berlinite AlPO4 in P3121, +2% biaxial strain in the (0001) plane, other dimensions held | LDA | calculated band gap 5.18 eV; vs observed: unstrained AlPO4 (phase not stated): optical gap 8.1 eV
BaCoSO in Cmcm, +1.5% uniaxial strain along [010] | CHGNet 0.3.0 (machine-learned potential) | energy relative to the unstrained cell 0.334 meV/atom | uniaxial stress, positive in tension 0.345 GPa
PtInSn in F4̄3m | r²SCAN | volume 22.1 Å³/atom
In₃SbS₂Se₄ in Cm | PBEsol+D3(BJ) (remark: doubtful: it includes the strain energy of another functional's geometry) | formation energy -0.47 eV/atom
L10 PdFe | PBEsol (remark: without LO-TO splitting) | highest zone-center phonon frequency 250 cm-1
PtRhNiAl3 in P3m1 | SevenNet-0 (machine-learned potential) | elastic constant C11 198.3 GPa | elastic constant C12 146.1 GPa | elastic constant C13 133.3 GPa | elastic constant C33 195.7 GPa | elastic constant C44 2.04 GPa
Ru₄Ir in P3̄m1, under uniaxial strain of -1.5% in the [0001] direction, other dimensions fixed | PBE | density of states within about 0.2 eV of the Fermi level 0.812 states/eV per atom | energy relative to the unstrained cell 6.874 meV/atom | uniaxial stress, positive in tension -10.44 GPa
NbPF in Cmmm | PBEsol | density of states within about 0.2 eV of the Fermi level 0.453 states/eV per atom
ordered W₀.₅Mo₀.₅O₃ in Amm2, at p = 4.5 GPa | PBE (remark: without LO-TO splitting) | highest zone-center phonon frequency 973 cm-1
SrPt2As2 in P4/nmm | RPBE+SOC (remark: doubtful: the k-mesh, or the interpolation on it, may be too coarse) | density of states within about 0.2 eV of the Fermi level 0.579 states/eV per atom
rock-salt ZrN | PBEsol (remark: without LO-TO splitting) | highest zone-center phonon frequency 501 cm-1
MgCu4Sn in F-43m, +1.5% uniaxial strain along [110] | PBE (remark: doubtful) | density of states within about 0.2 eV of the Fermi level 0.153 states/eV per atom
ordered Zr₀.₅Ti₀.₅MoSi₂ in Pmm2 | r²SCAN+rVV10 (remark: doubtful: it includes the strain energy of another functional's geometry) | formation energy -0.33 eV/atom
Au₃Ge in Fm3̄m, at p = 15 GPa | rVV10 | density of states within about 0.2 eV of the Fermi level 0.171 states/eV per atom | mean Fermi velocity 12.45 10⁵ m/s
rock-salt ScN, +0.5% [001] uniaxial strain | PW91 | calculated band gap 0.00 eV; vs observed: unstrained ScN (Fm-3m): band gap 0.9 eV
ScGa₂Al₃N₆ in P3m1 | r²SCAN | elastic Debye temperature 693.1 K